Within MACE-MPA-0 (machine-learned potential), Pt4Co2Cu3 (space group C2/m) is found to have an E_form of -0.1 eV per atom.
Within r2SCAN meta-GGA, In2Sc2YN5 (space group I4/mmm) is found to have an E_form of -1.2 eV per atom.
Within HSE06 hybrid DFT, SrCaCr2O8 (space group I-4m2) is found to have an E_form of -2.2 eV per atom.
NiCoAs (space group Pnma) was studied in MACE-MPA-0 (machine-learned potential), where its E_form equals -0.2 eV per atom.
ordered MoS0.5Te1.5 (space group Pmn2_1) was studied in HSE06 hybrid DFT (remark: doubtful: it includes the strain energy of another functional's geometry), where its E_form equals -0.5 eV per atom.
InGa3PAs3 (space group P1) was studied in optPBE-vdW (remark: doubtful: it includes the strain energy of another functional's geometry), where its E_form equals -0.3 eV per atom.
ordered Sn0.25Si0.75Se2 (space group C2) was studied in DFT-LDA (remark: doubtful: it includes the strain energy of another functional's geometry), where its E_form equals -0.3 eV per atom.
Within DFT (PBEsol), Zn3Ti2Hf (space group P4/mmm) is found to have an E_form of -0.2 eV per atom.
Within PET-MAD-S 1.6 (machine-learned potential), AuIrTi4 (space group P4/mmm) is found to have an E_form of -0.6 eV per atom.
Within PET-MAD-S 1.6 (machine-learned potential), ordered Si4Sn0.5Ge2.5C (space group Fmm2) is found to have an E_form of 0.3 eV per atom.
In4Ca3O9 (space group R32) was studied in N12, where its E_form equals -2.0 eV per atom.
ordered Ba0.5Sr0.5SnZnSb2 (space group Cm) was studied in r2SCAN meta-GGA, where its E_form equals -0.5 eV per atom.
BiIn5 (space group R32) was studied in r²SCAN+SOC (remark: doubtful: it includes the strain energy of another functional's geometry), where its E_form equals 0.0 eV per atom.
Al3Zn2Y3 (space group Cmcm) was studied in HSE06 hybrid DFT (remark: doubtful: it includes the strain energy of another functional's geometry), where its E_form equals -0.5 eV per atom.
Within r2SCAN meta-GGA, ordered BaSn0.5Si0.5Ge (space group Pc) is found to have an E_form of -0.6 eV per atom.
Cd2OS (space group Cm) was studied in r2SCAN meta-GGA, where its E_form equals -1.0 eV per atom.
ordered Mg0.4Zn0.6S0.8Se0.2 (space group Imm2) was studied in MACE-MPA-0+D3(BJ) (machine-learned potential), where its E_form equals -1.1 eV per atom.
Within r2SCAN meta-GGA, ScY4Se4 (space group I4/m) is found to have an E_form of -1.7 eV per atom.
Ca3Pt3Ni2PdGe6 (space group F222) was studied in MACE-MPA-0 (machine-learned potential), where its E_form equals -0.7 eV per atom.
Within r2SCAN meta-GGA, Ce4Pd8CuPtGa6 (space group I-42m) (remark: doubtful: it includes the strain energy of another functional's geometry) is found to have an E_form of -0.8 eV per atom.
CuAgCs2Br6 (space group I4/mmm) was studied in DFT-LDA (remark: doubtful: it includes the strain energy of another functional's geometry), where its E_form equals -1.2 eV per atom.
Ga5NPAs3 (space group Cm) was studied in SG4 (remark: doubtful: it includes the strain energy of another functional's geometry), where its E_form equals -0.2 eV per atom.
ordered Rb3.5K0.5HClBr2 (space group Cm) was studied in DFT (PBEsol), where its E_form equals -1.5 eV per atom.
Within r2SCAN meta-GGA, Pt2Cu (space group Cmcm) is found to have an E_form of -0.1 eV per atom.